Simulation summary

Calculations on EuNi2Ga (space group P63/mmc) with HSE06 yield a lowest zone-center optical phonon frequency (negative if imaginary) of 37.92 cm^-1.
With r2SCAN, we obtain for CrFeSi2 (space group Fm-3m) a mean density of states in a window of roughly ±0.2 eV centred on EF of 0.964 states/eV per atom, a ⟨vF⟩ of 2.066 10⁵ m/s, a spin polarization P close to the Fermi level of -86.39 % and a maximum site-projected spin moment of 1.391 μ_B.
Calculations on WHfSiGe3 (space group C2) with optB86b-vdW yield a calculated band gap of 0.00 eV.
With HSE06, we obtain for MgMnRh2 (space group R-3m) a magnetic moment of 0.00 μ_B/atom.
Calculations on C7H5P (space group Pc) with r²SCAN+D3(BJ) yield a cell volume per atom of 11.9 Å³ per atom.
With r2SCAN, we obtain for TaNb3P8 (space group P1) ((001) in-plane biaxial strain of +3.6%, no out-of-plane cell relaxation) an E_strain of 44.94 meV/atom and a half-trace of the in-plane stress tensor (compression negative) of 11.69 GPa.
Calculations on AuNiO2 (space group C2/c) (with the lattice vectors of AgNiO2) with MS-PBEl yield a mean density of states in a window of roughly ±0.2 eV centred on EF of 0.406 states/eV per atom, a spin polarization P close to the Fermi level of 73.21 % and a maximum site-projected spin moment of 1.144 μ_B.
With HSE03, we obtain for FeMnNi3 (space group Imm2) a calculated band gap of 0.00 eV.
With HSE06, we obtain for distrontium stannate (space group P42/ncm) (uniaxial strain ε = +1% along [001]) an a-axis length of 5.763 Å, a unit cell dimension c of 12.59 Å, a density of 5.684 g cm⁻³, a nearest-neighbor distance averaged over all atoms of 2.162 Å, a min. Sn–1NN distance of 2.038 Å and a longest Sn–neighbour distance in the first coordination sphere of 2.063 Å.
Calculations on Cs2CaMn2Te4 (space group C2/m) ((010) in-plane biaxial strain of +1.6%) with PBEsol yield a calculated band gap of 1.02 eV.
With r2SCAN, we obtain for TaMn3Pd12 (space group P4/mmm) a cell volume per atom of 15.0 Å³ per atom.
Calculations on WMo3S4Se2Te2 (space group P3m1) (P3m1 order with 8% unlike pairs) with LDA (remark: doubtful: it includes the strain energy of another functional's geometry) yield an E_rel (reference: P3m1 ordering, 0% unlike pairs) of -1.131 meV/atom.
With LDA, we obtain for CaCdZn2O4 (space group P3m1) a calculated direct band gap of 0.780 eV.
Calculations on Mg2ZnGe2O7 (space group P-421m) with PBEsol (remark: doubtful) yield a directional harmonic mean hole mass ⟨1/mh*⟩⁻¹ of 2.796 m₀.
Calculations on In4GaP3As2 (space group Cm) with PBEsol yield a cell volume per atom of 25.3 Å³ per atom.
Calculations on Pb4SSe2Te (space group P4mm) with PBEsol yield a lowest zone-center optical phonon frequency (negative if imaginary) of -44.48 cm^-1.